{"compound": "WAl5", "space_group": "P6322", "method": "RPBE//rev-vdW-DF2", "heat of formation at 298 K from harmonic phonons [eV per atom]": -0.147}
{"compound": "gaseous SiMeBr", "system": "name: bromo(methyl)silicon", "method": "CCSD(T)//ωB97X-D3(BJ)", "remark": "not checked against measurements", "vertical IE [eV]": 8.94, "adiabatic ionisation potential (AIP) [eV]": 8.53, "vertical electron affinity [eV]": 0.79, "adiabatic electron affinity [eV]": 0.99, "vertical electron detachment energy of the anion [eV]": 1.15}
{"compound": "α-cristobalite SiO2(101) with 4.9 Q³ silanols/nm²", "system": "I atom (in H2HfI2N; bonded to Hf; one of 2 alike) of the adsorbed product of the step O-HfI3* + NH3 → O-HfI2(NH2)* + HI (earlier: HfI4 binds at O-H and loses I as HI), coverage 0.61 per nm²", "method": "r2SCAN ΔSCF on r2SCAN+rVV10 geometries", "remark": "its lab check passed, but had no case like this; the product may have lower forms", "I 3d5/2 binding energy (referenced to the vacuum level of the adsorbate-free surface, calibrated to one measured line) [eV]": 625.29}
{"compound": "Mn at the Σ11 (113) symmetric tilt grain boundary about [1-10] in bcc Mo", "system": "one solute atom per 0.99 nm²", "method": "PBEsol", "remark": "only its sign in r2SCAN was checked against measurements", "free-surface minus interface segregation energy per solute atom (Rice-Wang, negative = embrittling), with the most stable site on either fracture surface [eV]": 0.58}
{"compound": "cubic silicon", "space_group": "No. 227", "system": "Si primary knock-on atom (PKA), bonded to 4 Si, 144-atom cell at 0 K, kicked along [0.78 0.26 1], 25° from pointing at a bonded neighbour, on a line that passes 0.9 Å from the Si atom 3.7 Å ahead, one trajectory after a recoil of 20.6 eV", "method": "PBEsol on r2SCAN geometries", "remark": "not checked against measurements", "max. PE over trajectory frames (perfect lattice taken as zero) [eV]": 15.16}
{"compound": "3C-SiC", "space_group": "F-43m", "system": "vacancy of C next to a vacancy of Si, 3C polytype, charge -1, spin 1/2, about Cs symmetry, nucleus: Si with 4 C at 1.83 to 1.91 Å, 1.83 Å from the atom with the most spin, mean of 2 alike", "method": "PBEsol on HSE06 geometries", "remark": "the isotropic part lacks core polarization", "²⁹Si Fermi contact term [MHz]": 21.3, "²⁹Si anisotropic hyperfine parameter b (with A∥ = a + 2b) [MHz]": 0.61}
{"compound": "bare W(110)", "system": "reaction Mo(C6H6)2 → C12H11Mo* + H* (by C-H scission) at a full inhibitor layer of aniline (bound by aniline → C6H6N* + ½ H2; 2.0 per nm²), 1.48 nm² cell, gas at 10 Pa", "method": "transition-state theory on rev-vdW-DF2//r2SCAN+rVV10", "remark": "not checked against measurements; a spectator ligand has slipped on or left its metal; a structure isn't fully relaxed; an unconfirmed saddle; assumes that the H is carried off; other bonds change too; with estimated vibrations", "lg(r_net / s⁻¹) per site, competing pathways excluded, T = 150 °C": -4.6, "lg(r_net / s⁻¹) per site, competing pathways excluded, T = 250 °C": -3.9, "lg(r_net / s⁻¹) per site, competing pathways excluded, T = 350 °C": -3.3}
{"compound": "amorphous InGaZnO4", "system": "O atom (bonded to 2 Ga and 1 Zn; 3.84 Å from the defect) at an O vacancy (charge 0; the missing O was bonded to 1 Ga and 2 Zn; nearest metals Zn at 1.6 Å, Ga at 1.7 Å, Zn at 1.8 Å, Zn at 2.7 Å and Zn at 3.3 Å)", "method": "LAK on r2SCAN geometries", "remark": "such values missed their lab check; a learned potential made the glass", "¹⁷O QCC (C_Q) [MHz]": 4.82}
{"compound": "AlMe2Cl adsorbed on GaN(0001), with three F for every four top Ga atoms", "system": "coverage 0.95 per nm², reacted: split into AlC2H6 (on F and Ga) and Cl (on Ga), 1 Al-Cl bond opened", "method": "ωB97M-V//r2SCAN+rVV10", "remark": "not checked against measurements; the slab has an unscreened polarization field; counts from the monomer, though the vapour can be largely dimers; other products may be lower", "energy of reactive adsorption from the gas phase, negative for exothermic adsorption [eV]": -3.98}
{"compound": "Ir(111)-(2×2) with 0.25 ML of O in fcc sites", "system": "C atom (bonded to 3 H and N; C-N 1.46 Å; one of 2 alike) of intact adsorbed SiMe2(NMe2)2, coverage 0.98 per nm²", "method": "r2SCAN+rVV10", "shortest C–H bond length [Å]": 1.09, "longest C–H bond [Å]": 1.10, "vertical position with respect to the top non-H surface atom prior to adsorption [Å]": 2.6}
{"compound": "SiMe3(NMe2) adsorbed on bare β-Si3N4(0001)", "system": "coverage 0.67 per nm², intact", "method": "ωB97M-V//r2SCAN+rVV10", "remark": "not checked against measurements; the surface is metastable, as it has a lower form; at best metastable, as a reacted form is lower in r2SCAN+rVV10", "adsorption energy (negative if bound) [eV]": -2.62}
{"compound": "α-TeO2", "space_group": "P41212", "system": "Cl on O's site", "method": "DD-RSH-CAM", "nearest-neighbor Cl-Te distance (charge state +1) [Å]": 2.44, "displacement of Cl from the lattice site in charge state +1 [Å]": 0.31, "nearest-neighbor Cl-Te distance (charge state -1) [Å]": 2.56, "displacement of Cl from the lattice site in charge state -1 [Å]": 0.38}
{"compound": "bare monoclinic HfO2(-111)", "system": "C atom (bonded to 3 H and In; C-In 2.16 Å) of intact adsorbed InMe3, coverage 0.76 per nm²", "method": "r2SCAN ΔSCF on r2SCAN+rVV10 geometries", "remark": "its lab check passed, but had no case like this", "C 1s binding energy (referenced to the vacuum level of the adsorbate-free surface, calibrated to one measured line) [eV]": 288.59}
{"compound": "clean RuAl(110) surface", "system": "surface Ru atom (bonded to 6 Al and 4 Ru, and to N of the adsorbate; 0.2 Å above the adsorbate-free surface's top heavy atom) beside intact adsorbed HNMe2, coverage 1.00 per nm²", "method": "PBEsol ΔSCF on r2SCAN+rVV10 geometries", "remark": "its lab check passed, but had no case like this; its calibration, in a metal, may not carry over", "Fermi-referenced Ru 3d5/2 XPS binding energy calibrated to a single measured peak [eV]": 278.91}
{"compound": "a-SrTiO3", "system": "reaction Ti-O + H2O → Ti-OH + H-O of one molecule with one Ti-O bond, at one 1.83 Å bond picked as typical, with the attacked Ti bonded to 5 O, and the leaving O to 2 Ti and 2 Sr at angles of 90°, 94° and 129° to the bond, in the product", "method": "r2SCAN+rVV10", "remark": "a learned potential made the glass; other bonds change too; the attacked bond doesn't fully break", "net Bader charge of the titanium atom under attack [e]": 2.28, "Bader effective charge of the departing O atom [e]": -1.36, "Bader charge of the oxygen from the molecule [e]": -1.33, "Bader charge on the transferred H atom [e]": 0.62}
{"compound": "Al2O3 on (0001) GaN", "system": "O atom (bonded to 1 H at 0.97 Å and 2 Al at 1.85 to 2.05 Å; bonded to the added H; 3.9 Å into the amorphous Al2O3 from the interface at the N face (000-1) of GaN) at interstitial H (charge +1; 3.5 Å into the amorphous Al2O3 from the interface at the N face (000-1) of GaN) in a stack", "method": "PBEsol ΔSCF on HSE06 geometries", "remark": "atoms' shifts narrowly missed their lab check; one small model of the interface; the glass has partly ordered; includes a wider rearrangement of the stack", "O 1s XPS peak shift toward higher binding energy from the average position inside the amorphous Al2O3 before the defect is introduced [eV]": 1.20, "initial-state contribution to the O 1s core-level shift relative to the mean line position inside defect-free amorphous Al2O3 [eV]": 1.12, "final-state contribution to the O 1s core-level shift relative to the mean line inside defect-free amorphous Al2O3 [eV]": 0.08}